Calculated properties

Calculations on the reaction Si2H6 → SiH3* + SiH3* on H-terminated Ge(100)-(2×1), one H per surface dimer atom (1.28 nm² cell) with r2SCAN+rVV10 (remark: not checked against measurements) yield a reaction energy before product desorption, relative to the separated reactants, with the surface annealed of 1.00 eV.

Calculations on the reaction [C6H5FN]* + HfCl4 → Cl* + [C6H5FN]HfCl3 at a full inhibitor layer of FC6H4NH2 (bound by FC6H4NH2 + OH* → C6H5NF* + H2O; 3.3 per nm²) on amorphous HfO₂ surface with an OH density of 6.7 nm⁻² (1.19 nm² cell) with ωB97M-V//r2SCAN+rVV10 (remark: not checked against measurements; one patch of a glass that a learned potential made) yield an overall energy change of reaction from isolated reactants to isolated products of 0.06 eV.

Calculations on the reaction N-H* + Hf(OtBu)4 → N-Hf(OtBu)3* + tBuOH (Hf(OtBu)4 = tetrakis(tert-butoxo)hafnium) on TiN(111), with a full layer of NH in the places of the next N (1.47 nm² cell) with RPBE//r2SCAN+rVV10 (remark: not checked against measurements; the gaseous product is hardly bound there) yield an energy change of reaction from isolated reactants to adsorbed products of 3.17 eV.

Calculations on the reaction O-[C4H12NSi]* + Ru(EtCp)2 → O-Ru(EtCp)* + [C4H12NSi]EtCp (Ru(EtCp)2 = bis(ethylcyclopentadienyl)ruthenium) at a full inhibitor layer of bis(dimethylamino)dimethylsilane (bound by SiMe2(NMe2)2 + H* → SiC4H12N* + C2H7N; 2.0 per nm²) on amorphous MoO₃ with an OH density of 4.1 nm⁻², as a model of native Mo oxide (1.46 nm² cell) with r2SCAN+rVV10 (remark: not checked against measurements; one patch of a glass that a learned potential made) yield an overall energy change of reaction from isolated reactants to isolated products of 2.53 eV.

With rev-vdW-DF2//r2SCAN+rVV10, we obtain for the reaction LaCp3 → C15H14La* + H* (by C-H scission; LaCp3 = tris(cyclopentadienyl)lanthanum) at a full inhibitor layer of aniline (bound by aniline → C6H6N* + ½ H2; 2.7 per nm²) on clean W(110) (1.48 nm² cell) (remark: not checked against measurements; the inhibitors move aside, over an unknown barrier) an energy change of reaction from isolated reactants to adsorbed products of -0.40 eV.

Calculations on the reaction O-H* + Ru(EtCp)2 → O-Ru(EtCp)* + EtCpH (Ru(EtCp)2 = bis(ethylcyclopentadienyl)ruthenium) at a full inhibitor layer of (tert-butyl)(dimethylamino)dimethylsilane (bound by SiMe2(tBu)(NMe2) + H* → SiC6H15* + C2H7N; 2.1 per nm²), less one molecule per cell, on amorphous SiO₂ surface with an OH density of 4.1 nm⁻² (1.45 nm² cell) with r2SCAN+rVV10 (remark: not checked against measurements; one patch of a glass that a learned potential made; the slab has a lower form) yield an energy change of reaction from isolated reactants to adsorbed products of 1.05 eV and an overall energy change of reaction from isolated reactants to isolated products of 2.12 eV.

With rev-vdW-DF2//r2SCAN+rVV10, we obtain for the reaction MoOCl4 → MoOCl3* + Cl* on amorphous InGaZnO₄ surface with an OH density of 6.9 nm⁻² (1.16 nm² cell) (remark: not checked against measurements; one patch of a glass that a learned potential made; other bonds change too; the slab has a lower form) an energy change of reaction from isolated reactants to adsorbed products of -2.02 eV.

Calculations on the reaction RuCpEt(CO)2 → Ru(C5H5)(CO)2* + Et* (RuCpEt(CO)2 = dicarbonyl(cyclopentadienyl)(ethyl)ruthenium) on disordered RuO₂ layer on Ru(0001), with 3.8 OH per nm² (a model of ruthenium's native oxide) (1.57 nm² cell) with r2SCAN+rVV10 (remark: not checked against measurements; one patch of a glass that a learned potential made) yield a reaction energy before product desorption, relative to the separated reactants, with the surface annealed of -0.61 eV.

Calculations on the reaction [C6H6N]* + Ru(dmpd)2 → dmpd* + [C6H6N]Ru(dmpd) (Ru(dmpd)2 = bis(2,4-dimethylpentadienyl)ruthenium) at a full inhibitor layer of aniline (bound by aniline → C6H6N* + ½ H2; 5.4 per nm²), less one molecule per cell, on clean Cu(111) (1.48 nm² cell) with rev-vdW-DF2//r2SCAN+rVV10 (remark: not checked against measurements; a surface atom is drawn up, over an unknown barrier) yield an overall energy change of reaction from isolated reactants to isolated products of 3.30 eV.

Calculations on the reaction C2H5S2* → C2H4 + HS* + S* at a full inhibitor layer of 1,2-ethanedithiol (bound by ethanedithiol → C2H5S2* + ½ H2; 3.2 per nm²) on clean Ru(0001) (1.57 nm² cell) with rev-vdW-DF2//r2SCAN+rVV10 (remark: r2SCAN+rVV10 missed its lab check on layers' densities and losses; other bonds change too; the products may lie far above their lowest places) yield a ΔE_rxn (adsorbed products) of -1.40 eV.

With optB88-vdW//r2SCAN+rVV10, we obtain for the reaction N-H* + Ir(acac)3 → N-Ir(acac)2* + Hacac (Ir(acac)3 = tris(acetylacetonato)iridium) on non-crystalline Si₃N₄ with 4.3 surface NH₂ and 4.3 surface NH per square nanometer (2.33 nm² cell) (remark: not checked against measurements; its edge-sharing tetrahedra may be unusually reactive; one patch of a glass that a learned potential made; the slab has a lower form) an energy change of reaction from isolated reactants to adsorbed products of -0.47 eV, an overall energy change of reaction from isolated reactants to isolated products of 0.90 eV and an E_des of the gaseous product of 1.36 eV.

Calculations on the reaction Si-H* + Mo(NtBu)2(NMe2)2 → Si-(Mo(NtBu)2(NMe2)2·H)* (Mo(NtBu)2(NMe2)2 = bis(tert-butylimido)bis(dimethylamido)molybdenum) on H-terminated Si(100)-(2×1), one H per surface dimer atom (2.36 nm² cell) with HSE06-D3(BJ)//r2SCAN+rVV10 (remark: not checked against measurements) yield an energy change of reaction from isolated reactants to adsorbed products of -0.98 eV.

With optB88-vdW//r2SCAN+rVV10, we obtain for the reaction C2H3O2* + H2 → AcOH + H* at a full inhibitor layer of acetic acid (bound by AcOH → C2H3O2* + H*; 3.2 per nm²) on clean (001) surface of C54-TiSi₂ (1.57 nm² cell) (remark: r2SCAN+rVV10 missed its lab check on layers' densities and losses; other bonds change too; the slab has a lower form) an energy change of reaction from isolated reactants to adsorbed products of 0.72 eV, an overall energy change of reaction from isolated reactants to isolated products of 1.64 eV and an E_des of the gaseous product of 0.92 eV.

With r2SCAN+rVV10, we obtain for the reaction Ru(EtCp)2 → Ru(EtCp)* + EtCp* (Ru(EtCp)2 = bis(ethylcyclopentadienyl)ruthenium) at a full inhibitor layer of (dimethylamino)trimethylsilane (bound by SiMe3(NMe2) → SiC5H14N* + ½ H2; 1.9 per nm²), less one molecule per cell, on bare Ir(111) (1.59 nm² cell) (remark: not checked against measurements) an energy change of reaction from isolated reactants to adsorbed products of -1.99 eV.

Calculations on the reaction O-H* + Ru(tmm)(CO)3 → O-Ru(CO)3(tmm·H)* (Ru(tmm)(CO)3 = tricarbonyl(trimethylenemethane)ruthenium) on Si₀.₅Ge₀.₅(100) whose mixed Si-Ge dimers bear OH on Si and H on Ge, on alternating sides of the row (1.22 nm² cell) with rev-vdW-DF2//r2SCAN+rVV10 (remark: not checked against measurements; one random arrangement of the alloy) yield an energy change of reaction from isolated reactants to adsorbed products of -0.55 eV.

Calculations on the reaction MoCl5 → MoCl4* + Cl* at a full inhibitor layer of trimethoxy(propyl)silane (bound by Si(nPr)(OMe)3 → SiC6H15O3* + ½ H2; 1.4 per nm²), less one molecule per cell, on clean Co(0001) (1.47 nm² cell) with optB88-vdW//r2SCAN+rVV10 (remark: not checked against measurements; its electronic state is in doubt; other bonds change too) yield an energy change of reaction from isolated reactants to adsorbed products of -4.82 eV.

With r2SCAN+rVV10, we obtain for the reaction [C6H6N]* + MoO2Cl2 → Cl* + [C6H6N]MoO2Cl at a full inhibitor layer of aniline (bound by aniline + OH* → C6H6N* + H2O; 4.9 per nm²) on ZnO(0001) (wurtzite, hydroxylated, bridging OH 5.6/nm²) (1.44 nm² cell) (remark: not checked against measurements; in the adsorbed product the ligand only bridges to the surface; other bonds change too; the polar slab has an unscreened field) an energy change of reaction from isolated reactants to adsorbed products of -0.40 eV.

Calculations on the reaction Ru(C6H6)(chd·H)* + H2 → RuH(C6H6)* + chd·H2 on amorphous WO3 with 4.1 OH per nm² (a model of tungsten's native oxide), carrying the product of O-H* + Ru(C6H6)(chd) → O-Ru(C6H6)(chd·H)* (1.46 nm² cell) with HSE06-D3(BJ)//r2SCAN+rVV10 (remark: not checked against measurements; one patch of a glass that a learned potential made; other bonds change too; the gaseous product is hardly bound there) yield an energy change of reaction from isolated reactants to adsorbed products of 0.10 eV.

Calculations on the reaction MoO2Cl2 → MoO2Cl* + Cl* at a full inhibitor layer of butyltrihydroxysilane (bound by Si(nBu)(OH)3 → SiC4H11O3* + ½ H2; 5.2 per nm²) on clean Mo(110) (1.54 nm² cell) with rev-vdW-DF2//r2SCAN+rVV10 (remark: not checked against measurements; includes a rearrangement of the surface; the inhibitors move aside, over an unknown barrier; the reference layer relaxed to a lower form) yield an energy change of reaction from isolated reactants to adsorbed products of 0.93 eV.

Calculations on the reaction [C6H5O3P]H* + MoCl5 → [C6H5O3P]MoCl4* + HCl at a full inhibitor layer of phenylphosphonic acid (bound by PhPO3H2 + OH* → PC6H6O3* + H2O; 3.6 per nm²) on amorphous Al₂O₃ surface with an OH density of 7.2 nm⁻² (1.11 nm² cell) with rev-vdW-DF2//r2SCAN+rVV10 (remark: not checked against measurements; a chelated product may be lower; one patch of a glass that a learned potential made; the slab has a lower form) yield an overall energy change of reaction from isolated reactants to isolated products of 0.66 eV.

Calculations on the reaction Mo(PhEt)* + H2 → Mo(H2)* + PhEt (with the co-reactant's H-H bond parted) on hydroxylated monoclinic ZrO2(-111), with 4.5 bridging OH per nm², carrying the product of Mo(PhEt)2 → Mo(PhEt)* + PhEt (1.33 nm² cell) with rev-vdW-DF2//r2SCAN+rVV10 (remark: not checked against measurements; the precursor's own reaction is doubtful) yield an overall energy change of reaction from isolated reactants to isolated products of 1.89 eV and a ΔE_rxn (separated reactants → separated products, surface annealed) of 1.78 eV.

Calculations on the reaction O-H* + HfCl4 → O-HfCl3* + HCl at a full inhibitor layer of aniline (bound by aniline + OH* → C6H6N* + H2O; 3.3 per nm²) on hydroxylated hexagonal La2O3(0001), with 10.0 OH per nm² (1.20 nm² cell) with HSE06-D3(BJ)//r2SCAN+rVV10 (remark: not checked against measurements; the slab has a lower form; the surface has many forms, and lower ones may exist) yield an overall energy change of reaction from isolated reactants to isolated products of 0.80 eV.